At the DFT-r2SCAN level, K2C2O4 (Pbam) shows a calculated Eg of 3.14 eV.

At the DFT-r2SCAN level, orthorhombic Cu₃VSe₂S₂ (#35) shows a magnetization M of 0.00 Bohr magnetons per atom.

At the HSE06+D3 level, triclinic C₂₀H₄B₂F₁₀ (#2) shows a calculated Eg of 2.89 eV.

According to DFT-r2SCAN, the (210) surface of Li3OCl (Pm-3m) has a specific surface energy of 0.71 J/m².

At the DFT-r2SCAN level, monoclinic CrZr₂S₄ (#12) shows a largest atomic magnetic moment of 3.32 Bohr magnetons, a magnetization of 0.00 T, an abs(P(EF)) of 0.00 % and an energy change from FM to the most stable non-FM ordering of -41 meV per magnetic atom.

At the DFT-r2SCAN level, rhombohedral InSbTe₃ (#160) shows an optical dielectric constant calculated with r2SCAN of 23.85.

According to DFT-r2SCAN, tetragonal Pt₁₂Si₅(211) surface (#87) has a specific surface energy of 1.40 J/m².

At the SCAN level, monoclinic Ba₃As₁₄ (#14) shows a ΔEf of -0.56 eV per atom.

At the DFT-r2SCAN level, GaTi3N2 (P63/mmc) shows a magnetization M of 0.00 Bohr magnetons per atom.

According to r²SCAN+rVV10, tetragonal In₂GeSe (#122) has a mean atomic volume of 29.2 Å^3/atom.

According to DFT-r2SCAN, orthorhombic Pd₉Si₂(100) surface (#62) has an E_vac − EF of 4.96 eV.

According to DFT-r2SCAN, orthorhombic ZrFeAl (#38) has a crystal density of 5.96 g/cm^3, an energy relative to competing phases of 9 meV/atom, an atomization energy per atom of 5.05 eV per atom and a Fermi-level density of states of 0.64 per eV per atom.

At the PBEsol+DMFT at 600 K with a fixed double counting, paramagnetic level, WFe14Al (P4/mmm) shows a gap in the paramagnetic DMFT spectral function of 0.0 eV, a largest instantaneous local magnetic moment along one axis from DMFT of 2.62 Bohr magnetons and a DMFT long-time local moment along one axis in the paramagnetic state, maximum over sites of 2.31 Bohr magnetons.

At the r²SCAN+rVV10 level, orthorhombic ordered Cd₀.₆Zn₀.₄Te₀.₂Se₀.₈(110) surface (#44) shows a specific surface energy of 0.58 J/m².

According to DFT-r2SCAN, tetragonal Cs₃SiF₇(310) surface (#127) has a specific surface energy of 0.24 J/m².

At the DFT-r2SCAN level, TaCo4Al3 (I4/mmm) shows a ΔEf of -0.49 eV per atom.

At the DFT-r2SCAN level, the (311) surface of ThMg2 (Fd-3m) shows an E_vac − EF of 3.49 eV.

At the DFT-r2SCAN level, WNi2 (Immm) shows a mean atomic volume of 12.1 Å^3/atom.

At the DFT-HSE06 level, pyrochlore In₂Ge₂O₇ shows a calculated direct band gap of 3.12 eV. Measurements on In2Ge2O7 (C2/m) find a band gap of 4.43 eV.

At the DFT-r2SCAN level, orthorhombic RbO₂ (#71) shows a bulk modulus B0 of 24 GPa.

At the r²SCAN+rVV10 level, Cu2ZnSiTe2Se2 (P1) shows a mean atomic volume of 23.4 Å^3/atom.

At the DFT-r2SCAN level, orthorhombic Sc₆Fe₂In (#71) shows a magnetization M of 0.15 Bohr magnetons per atom.

According to r²SCAN+U, trigonal Ba₅Cr₅O₁₄ (#164) has a shear modulus G of 55 GPa and a Young's modulus (Y) of 141 GPa.

At the DFT-r2SCAN level, half-Heusler ZrIrAs shows a mean atomic volume of 19.1 Å^3/atom.

According to DFT-HSE06, α-Y₂TiO₅ has a calculated Eg of 5.19 eV.

At the DFT-r2SCAN level, the (10-10) surface of Ta4AlC3 (P63/mmc) shows a specific surface energy of 2.17 J/m².

At the r²SCAN+rVV10 level, juangodoyite Na2Cu(CO3)2 (P21/c) shows a crystal density of 3.08 g/cm^3, an energy relative to competing phases of -22 meV/atom and an atomization energy per atom of 5.15 eV per atom. Measurements on it find a density of 2.984 g/cm³ (juangodoyite, powder, calculated from X-ray cell).

According to DFT-r2SCAN, AgAlGeSe4 (I-4) has a ΔEf of -0.56 eV per atom.

At the r²SCAN+U level, hexagonal Ni₂Mo₃O₈ (#186) (remark: not an altermagnet) shows a spin polarisation of the current along its most favourable direction of 0.00 %, a maximum altermagnetic spin splitting of 0.00 eV and an average altermagnetic spin splitting of 0.000 eV.

According to r²SCAN+U, monoclinic MgNi₄O₅(O₂)₂ (#13) has a magnetization M of 0.57 Bohr magnetons per atom.

According to DFT-r2SCAN, orthorhombic Ru₃Al₂Si (#65) has a calculated Eg of 0.00 eV.

At the r²SCAN+Gutzwiller level, Ba2YCu4O8 (Cmmm) shows a mass enhancement in the Gutzwiller approximation of 1.08 and an RMS local magnetic moment along one axis on the most magnetic site (Gutzwiller approximation) of 0.845 Bohr magnetons.